{"compound": "TiFe4Zn", "space_group": "F-43m, No. 216", "system": "Mg_Zn center, on 1 of 4 sublattice sites", "method": "r2SCAN", "remark": "doubtful", "lattice constant a [Å]": 6.794, "mean distance from the doped site to its 16 nearest neighbours [Å]": 2.865, "change in volume per atom [%]": 1.374}
{"compound": "Ca2ZnNAs", "space_group": "P4/mmm", "system": "Sb substituting for As, 1 in 6", "method": "r2SCAN", "lattice constant a [Å]": 4.889, "lattice constant c [Å]": 3.919, "mean distance from the doped site to its 12 nearest neighbours [Å]": 3.280, "change in volume per atom [%]": 1.403}
{"compound": "Y2BiO2", "space_group": "I4/mmm, No. 139", "system": "Hf_Y center, on 1 of 10 sublattice sites", "method": "PBEsol", "lattice constant a [Å]": 3.826, "lattice constant c [Å]": 13.05, "mean distance from the doped site to its 4 nearest neighbours [Å]": 2.059, "change in volume per atom [%]": -2.779}
{"compound": "La4Si2Sb", "space_group": "I-42d", "system": "Ge substituting for Si, 1 in 8", "method": "r2SCAN", "lattice constant a [Å]": 9.500, "lattice constant c [Å]": 9.440, "mean distance from the doped site to its 8 nearest neighbours [Å]": 3.272, "change in volume per atom [%]": 0.164}
{"compound": "Y3ScO6", "space_group": "R-3, No. 148", "system": "Mn_Sc center (site 2 of 2), on 1 of 4 sublattice sites", "method": "r2SCAN", "lattice constant a [Å]": 9.388, "lattice constant c [Å]": 10.97, "mean distance from the doped site to its 6 nearest neighbours [Å]": 2.034, "change in volume per atom [%]": -1.406}
{"compound": "Sr2Au6Ga3", "space_group": "R-3c, No. 167", "system": "Cd_Ga center, on 1 of 12 sublattice sites", "method": "r2SCAN", "lattice constant a [Å]": 8.515, "lattice constant c [Å]": 21.96, "mean distance from the doped site to its 8 nearest neighbours [Å]": 2.812, "change in volume per atom [%]": 0.999}
{"compound": "D4-ordered silver antimony telluride", "system": "Cl_Te center, dopant: Cl, 6.25%", "method": "r2SCAN", "lattice constant a [Å]": 12.19}
{"compound": "Ag2Cu", "space_group": "P-3m1, No. 164", "method": "r2SCAN", "lattice constant a [Å]": 2.828, "lattice constant c [Å]": 20.12}
{"compound": "Al2CO", "space_group": "R-3m", "system": "Sn substituting for Al (next to 6 C), 1 in 16", "method": "r2SCAN", "lattice constant a [Å]": 3.092, "lattice constant c [Å]": 29.71, "mean distance from the doped site to its 6 nearest neighbours [Å]": 2.284, "change in volume per atom [%]": 3.834}
{"compound": "Y3Rh2AgIn3", "space_group": "P-62m, No. 189", "system": "Pb_In center, dopant: Pb, 11.1%", "method": "r2SCAN", "lattice constant a [Å]": 7.682, "lattice constant c [Å]": 3.851, "mean distance from the doped site to its 4 nearest neighbours [Å]": 2.880, "change in volume per atom [%]": 0.470}
{"compound": "Y2PtIn", "space_group": "P4/mmm, No. 123", "method": "r2SCAN", "lattice constant a [Å]": 3.519, "lattice constant c [Å]": 7.729, "density [g/cm³]": 8.462, "mean distance to the nearest neighbour [Å]": 3.083, "shortest distance between two atoms [Å]": 3.011}
{"compound": "BaPtBi", "space_group": "P-6m2, No. 187", "method": "r2SCAN", "lattice constant a [Å]": 4.736, "lattice constant c [Å]": 4.845}
{"compound": "Sc4S4Se", "space_group": "P-1, No. 2", "method": "r2SCAN", "lattice constant a [Å]": 3.718, "lattice constant b [Å]": 6.495, "lattice constant c [Å]": 8.302, "density [g/cm³]": 3.503, "mean distance to the nearest neighbour [Å]": 2.562, "mean distance from S to its 4 nearest neighbours [Å]": 2.584}
{"compound": "CaAl4", "space_group": "I4/mmm, No. 139", "system": "La_Ca center, on 1 of 9 sublattice sites", "method": "r2SCAN", "lattice constant a [Å]": 4.343, "lattice constant c [Å]": 11.16, "mean distance from the doped site to its 16 nearest neighbours [Å]": 3.432, "change in volume per atom [%]": 0.130}
{"compound": "yttrium(III) sulfide", "space_group": "Pnma, No. 62", "system": "As_S center (5-fold site), dopant: As, 8.33%", "method": "r2SCAN", "lattice constant a [Å]": 10.67, "lattice constant b [Å]": 3.894, "lattice constant c [Å]": 10.59, "mean distance from the doped site to its 5 nearest neighbours [Å]": 2.919, "change in volume per atom [%]": 1.623}
{"compound": "Ti2Mo2Ru", "space_group": "I4/mmm, No. 139", "system": "Zr_Ti center, on 1 of 10 sublattice sites", "method": "r2SCAN", "lattice constant a [Å]": 3.121, "lattice constant c [Å]": 15.80, "mean distance from the doped site to its 14 nearest neighbours [Å]": 2.930, "change in volume per atom [%]": 1.538}
{"compound": "ZrSiO4", "space_group": "I41/amd", "system": "Sb substituting for Zr, 1 in 8", "method": "HSE06", "lattice constant a [Å]": 6.625, "lattice constant c [Å]": 5.982, "mean distance from the doped site to its 8 nearest neighbours [Å]": 2.235, "change in volume per atom [%]": 0.498}
{"compound": "NbCrP", "space_group": "P31m, No. 157", "system": "As_P center (next to 6 Cr and 3 Nb), on 1 of 9 sublattice sites", "method": "r2SCAN", "lattice constant a [Å]": 6.432, "lattice constant c [Å]": 3.373, "mean distance from the doped site to its 9 nearest neighbours [Å]": 2.510, "change in volume per atom [%]": 1.199}
{"compound": "Ta3Mo3C4", "space_group": "P4mm, No. 99", "method": "r2SCAN", "lattice constant a [Å]": 3.117, "lattice constant c [Å]": 12.55}
{"compound": "Sc3RuCo2Sn3", "space_group": "P-62m", "system": "As substituting for Sn, 1 in 9", "method": "r2SCAN", "lattice constant a [Å]": 7.321, "lattice constant c [Å]": 3.463, "mean distance from the doped site to its 12 nearest neighbours [Å]": 2.911, "change in volume per atom [%]": -1.031}
{"compound": "NiSn4Sb5", "space_group": "Fmmm, No. 69", "method": "r2SCAN", "lattice constant a [Å]": 5.990, "lattice constant b [Å]": 6.023, "lattice constant c [Å]": 29.81, "density [g/cm³]": 7.056, "mean distance to the nearest neighbour [Å]": 2.850, "mean distance from Ni to its 6 nearest neighbours [Å]": 2.848}
{"compound": "cinnabar-type HgSe", "space_group": "P3221", "system": "Ni substituting for Hg, 1 in 12", "method": "r2SCAN+rVV10", "lattice constant a [Å]": 4.183, "lattice constant c [Å]": 9.800, "mean distance from the doped site to its 2 nearest neighbours [Å]": 2.349, "change in volume per atom [%]": -4.160}
{"compound": "Nb6Zn7", "space_group": "R-3m, No. 166", "system": "In_Zn center (6-fold site), on 1 of 28 sublattice sites", "method": "r2SCAN", "lattice constant a [Å]": 5.061, "lattice constant c [Å]": 27.39, "mean distance from the doped site to its 6 nearest neighbours [Å]": 2.639, "change in volume per atom [%]": 0.917}
{"compound": "MgTiF6", "space_group": "P-31c", "system": "Bi substituting for Ti, 1 in 6", "method": "r2SCAN", "lattice constant a [Å]": 4.968, "lattice constant c [Å]": 9.227, "mean distance from the doped site to its 6 nearest neighbours [Å]": 2.133, "change in volume per atom [%]": 2.578}
{"compound": "nickel aluminum oxide", "space_group": "I41/amd, No. 141", "system": "B_Ni center, on 1 of 4 sublattice sites", "method": "PBEsol", "lattice constant a [Å]": 5.596, "lattice constant c [Å]": 8.061, "mean distance from the doped site to its 4 nearest neighbours [Å]": 1.579, "change in volume per atom [%]": -3.902}
{"compound": "VZn3Ga3", "space_group": "R-3m, No. 166", "method": "r2SCAN", "lattice constant a [Å]": 5.280, "lattice constant c [Å]": 13.52, "density [g/cm³]": 6.963, "mean distance to the nearest neighbour [Å]": 2.640, "mean distance from Zn to its 10 nearest neighbours [Å]": 2.688}
{"compound": "Pb7S5Se2", "space_group": "P-1, No. 2", "method": "r2SCAN", "lattice constant a [Å]": 4.267, "lattice constant b [Å]": 9.537, "lattice constant c [Å]": 10.45}
{"compound": "Hf4VC5", "space_group": "I4/mmm, No. 139", "method": "r2SCAN", "lattice constant a [Å]": 3.234, "lattice constant c [Å]": 22.65}
{"compound": "NaBaNb2O6", "space_group": "P4/mmm", "method": "r2SCAN", "lattice constant a [Å]": 5.692, "lattice constant c [Å]": 4.037, "density [g/cm³]": 5.613, "mean distance to the nearest neighbour [Å]": 2.180, "mean distance from Na to its 12 nearest neighbours [Å]": 2.854}
{"compound": "Mn2Fe4PdNi5", "space_group": "P2/m, No. 10", "system": "Re_Mn center, on 1 of 4 sublattice sites", "method": "PBEsol", "lattice constant a [Å]": 5.022, "lattice constant b [Å]": 3.602, "lattice constant c [Å]": 7.960, "mean distance from the doped site to its 12 nearest neighbours [Å]": 2.536, "change in volume per atom [%]": 1.273}
{"compound": "PdAuO2", "space_group": "P63/mmc, No. 194", "system": "Cu_Au center, on 1 of 8 sublattice sites", "method": "r2SCAN", "lattice constant a [Å]": 3.227, "lattice constant c [Å]": 11.91, "mean distance from the doped site to its 2 nearest neighbours [Å]": 1.856, "change in volume per atom [%]": -0.892}
{"compound": "La2RuNi3", "space_group": "R-3m, No. 166", "system": "Ca_La center, on 1 of 8 sublattice sites", "method": "r2SCAN", "lattice constant a [Å]": 5.139, "lattice constant c [Å]": 13.09, "mean distance from the doped site to its 16 nearest neighbours [Å]": 3.067, "change in volume per atom [%]": -0.717}